Simulation summary

At the r2SCAN+D3(BJ)-ATM level, Sb<sub>Te</sub> in ordered BaSe<sub>0.5</sub>Te<sub>0.5</sub> [No. 166] (substituted fraction x = 1/7) shows a total spin magnetic moment of the cell of 1 Bohr magnetons and a max. atomic spin moment m<sub>s</sub> of 0.579 Bohr magnetons.
According to BEEF-vdW, Ir<sub>8</sub>Cu(100) surface [No. 139] (12.1 Å slab) has a DOS within ~0.2 eV of E<sub>F</sub> of 1.404 states/eV per atom.
According to MVS, Cu<sub>Ti</sub> in L12 titanium trialuminide (substituted fraction x = 1/8) has a DOS within ~0.4 eV of E<sub>F</sub> of 0.460 states/eV per atom.
At the r2SCAN meta-GGA level, WRuNi<sub>2</sub>(100) surface [No. 119] (3.7 Å slab) shows a mean nearest-neighbour (NN) spacing of 2.447 Å, a height difference between the highest and lowest nuclei in the film of 2.038 Å and a shortest nearest-neighbor distance of 2.428 Å.
According to MS-PBEl, the (100) surface of MgSO<sub>4</sub> (anhydrous magnesium sulfate) [No. 82] (13.1 Å slab) has an ionization potential of 8.2 eV.
According to HSE06 hybrid DFT, Ni substituting for Pt in La3Pt2Zn4 [C2/m] (1 in 6) (remark: doubtful: it includes the strain energy of another functional's geometry) has a ΔE<sub>sub</sub> of 2.0 eV.
According to MACE-MPA-0 (machine-learned potential), a neutral Sr vacancy in Sr6IrPt [P-31c] (32-atom cell, from the pure elements) has a formation energy E<sub>f</sub> of 2.0 eV.
At the r2SCAN+rVV10 level, BaLaNO [Pca21] (remark: doubtful: it relaxed to a cell whose proportions differ from the given one's by over 8%) shows an atomic volume of 23 Å3/atom.